First-principles data

Compound; Space group; Functional; net magnetic moment μ [Bohr magnetons per atom]
MnFeNi; I4mm; vdW-DF-cx; 0.00